Compound, Symmetry, System, Functional, Remark, Result, experiment
sodium zirconium bismuth telluride (NaZr2BiTe2), "R-3m, No. 166", P = 1.5 GPa, LDA, -, D(E) averaged from about 0.2 eV below to about 0.2 eV above EF 0.418 states/eV per atom, -
ordered Hf0.5Ti0.5Se2, "P2/m, No. 10", +1% isotropic strain within the (100) plane, LDA, -, average volume per atom 21.8 Å³/atom, -
Au3CuAg2 intermetallic, "C2/m, No. 12", +3% [010] uniaxial strain, HSE06, without LO-TO splitting, highest Γ-point phonon frequency 163 cm⁻¹, -
α-Li2O, -, -, HSE06+BSE, -, binding energy of the first direct exciton 0.968 eV; lowest bright exciton energy 6.109 eV; real part of the complex refractive index at 589 nm with excitonic effects 1.829, "refractive index = 1.644 (antifluorite (C1), at 589 nm)"